FeCu₅ in Amm2 by r²SCAN => formation energy from the elements 0.10 eV atom⁻¹
Rb₃Ac₃PuO₈ in R-3m by r2SCAN+U => formation energy from the elements -2.95 eV atom⁻¹
Ag₇FeF₁₂ in R-3 by r2SCAN+U => formation energy from the elements -1.51 eV atom⁻¹
ScPdIn5 in P4/mmm by r²SCAN => formation energy from the elements -0.43 eV atom⁻¹
Sr₅TaN₅ in Pbcm by r²SCAN => formation energy from the elements -1.13 eV atom⁻¹
Sn₂TeAt₂ in R-3m by r2SCAN+rVV10 => formation energy from the elements -0.33 eV atom⁻¹
K₃SrMg₂Cl₉ in P-3m1 by r2SCAN+rVV10 => formation energy from the elements -2.36 eV atom⁻¹
K2Cd(SeCN)4·2H2O in C2/c by r2SCAN+rVV10 => formation energy from the elements -0.41 eV atom⁻¹
V₈CrAl₂ in C2/m by r²SCAN => formation energy from the elements -0.05 eV atom⁻¹
Rh₄Ir₄Pt in I4/mmm by r²SCAN => formation energy from the elements -0.01 eV atom⁻¹
NbNi₂Al₅ in I4/mmm by r²SCAN => formation energy from the elements -0.56 eV atom⁻¹
C₁₃H₁₃CuN₃O₃ in P2₁ by r2SCAN+rVV10 => formation energy from the elements -0.16 eV atom⁻¹